PBE0-D3(BJ)//ωB97X-D3(BJ) gives the gas-phase reaction of MeCpPtMe3 with TiCl4 to give MeCpPtMe2Cl and Ti(CH3)Cl3 (remark: not checked against measurements) an activation enthalpy at 298 K (from separated reactants, singlet path) of 158.2 kJ/mol.

r²SCAN+rVV10 predicts that the reaction N-H* + N-Ga(NH2)2* → (N)2Ga(NH2)* + NH3 (condensation; following N-H* + GaMe3 → N-GaMe2* + CH4 and then N-GaMe2* + NH3 → N-GaMe(NH2)* + CH4 and then N-GaMe(NH2)* + NH3 → N-Ga(NH2)2* + CH4; the grafted Ga is bonded to one N and one NH2 of the surface) on AlN(10-10) with full NH2 coverage of the surface Al sites and full H coverage of the surface N sites (one per site) (0.93 nm² surface cell) has a zero-point correction to the activation barrier of -0.11 eV and a zero-point correction to the reaction energy (to the separated products) of -0.12 eV.

HSE06 ΔSCF on r²SCAN geometries predicts that a Cu_Si center in zinc-blende SiGe (an ordered alloy, charge -1, atom: Si with 4 Ge at 2.37 to 2.41 Å, 3.9 Å from the defect) (remark: such values missed their lab check; the ground state's spin is unsure; one k-point can split like atoms by about 0.3 eV; the frozen core may make Si's shifts 10 to 20% too large) has a core-level Si 2p binding-energy shift (relative to the perfect crystal) of -0.46 eV.

transition-state theory with Eckart tunneling on r²SCAN-D4//ωB97X-D3(BJ) predicts that the gas-phase reaction Hf(CH3O)(MeCp)2(CH3) + cyclo[OSiH2OSiH2] → Hf(OSiH2OSiH2(cyclo[C(CH3)CHCHCHCH]))(CH3O)(MeCp)(CH3) (second reactant: a molecular model of a siloxane ring of two Si; surface modeled: silica) (remark: not checked against measurements) has a log10 of the rate constant in cm³ molecule⁻¹ s⁻¹ (100 °C, high-pressure limit) of -23.6, a log10 of the rate constant in cm³ molecule⁻¹ s⁻¹ (200 °C, high-pressure limit) of -21.8, a log10 of the rate constant in cm³ molecule⁻¹ s⁻¹ (300 °C, high-pressure limit) of -20.7 and a log10 of the rate constant in cm³ molecule⁻¹ s⁻¹ (400 °C, high-pressure limit) of -19.8.

r²SCAN on r²SCAN+rVV10 geometries gives a Cl atom (bonded to 2 Al) of intact adsorbed [AlMe2Cl]2 on α-cristobalite SiO2(101) with 4.9 single silanols per nm² (coverage 0.61 per nm²) (remark: partly dissociated, with a bond stretched by over 18%) a Bader charge of Cl (ground state) of -0.85 e, a Bader charge of Cl (with the core hole, counting its charge) of -0.06 e and an adsorbate's gain of Bader electrons with the core hole (which overstates the charge transfer) of 0.07.

r2SCAN gives an In atom (neighbours O at 2.09, 2.12, 2.13, 2.18 and 2.21 Å; nearest metal Ga at 3.02 Å) in amorphous In-Ga oxide (In:Ga = 2:1) (defect-free, quenched sample 7) (remark: not checked against measurements; a learned potential made the glass) an initial-state In 1s binding-energy shift (relative to its element's mean in the defect-free film) of 0.16 eV.

PBEsol gives substitutional Ru on Si sites at the (114)[1-10] symmetric tilt grain boundary of C11b-WSi2 (1 solute atom per 0.82 nm²) (remark: not checked against measurements) a segregation energy from a substitutional site in bulk WSi2 (negative if bound) (most stable site) of -3.38 eV.

ωB97M-V//ωB97X-D3(BJ) predicts that the gas-phase dissociation CoCp(CO)(OH2)⁺ → CoCp(OH2) + CO⁺ (remark: not checked against measurements) has a dissociation energy at 0 K of 9.32 eV.

ωB97M-V/SMD//B3LYP-D4 with no outer waters predicts that the [Zn(C5H10NO2S)(H2O)3]⁺ cation in water (octahedral, singlet, ligand bound by 1 amine N, 1 carboxyl O and 1 thioether S; ligand, in any protonation state: L-methioninate) has a Wiberg bond order from Zn to the ligand's carboxyl O of 0.12, a Wiberg bond order from Zn to the ligand's amine N of 0.15, a Wiberg bond order from Zn to the ligand's thioether S of 0.15, a lowest Wiberg bond order from Zn to water of 0.09 and a highest Wiberg bond order from Zn to water of 0.11.

r²SCAN+rVV10 predicts that the etch reaction InF3(s) + H2O(g) → InF2(OH)(g) + HF(g) of bulk InF3 (R-3c) has an overall reaction energy per atom removed of 3.91 eV.

HSE06 gives Sr and Hf co-doped wurtzite GaN (8.33% and 8.33% of cation sites, respectively) (cell and ions relaxed to zero stress, single Ga40Sr4Hf4N48 SQS cell) (remark: this method missed its lab check) a calculated band gap (counting any defect levels) of 2.62 eV.

HSE06 gives N_O–Mg_Zr in monoclinic ZrO2 (P2_1/c) (charge +2, spin 1/2, on the O site with 3 Zr at a mean 2.09 Å, about C1 symmetry, nucleus: N with 2 O at 1.31 to 1.36 Å, 1 Mg at 2.03 Å and 1 Zr at 2.63 Å, part of the defect and with the most spin) a net p spin on the atom (in its PAW sphere) of 0.397 electrons.